Computed values

MgLu$_{2}$Ge$_{2}$ (magnesium lutetium germanide) [#127], Ga dopant on a Ge site (Ga$_{\mathrm{Ge}}$), 1 in 12 by DFT-r2SCAN → lattice constant a 7.109 Å, lattice constant c 4.143 Å, mean distance from the doped site to its 9 nearest neighbours 2.872 Å, change in volume per atom 0.318 %
wolframite-type indium vanadate by DFT-PBEsol → lattice constant a 4.739 Å, lattice constant b 5.632 Å, lattice constant c 4.938 Å
intermetallic Zr$_{3}$Mn$_{2}$Zn [#123] by DFT-PBEsol → lattice constant a 3.182 Å, lattice constant c 9.707 Å, density 7.587 g/cm³, mean distance to the nearest neighbour 2.729 Å, shortest distance between two atoms 2.685 Å
SrPdBi2O6 [R3], Sb substituting for Bi (site 2 of 2), 1 in 8 by DFT-r2SCAN → lattice constant a 5.958 Å, lattice constant c 14.79 Å, mean distance from the doped site to its 6 nearest neighbours 2.371 Å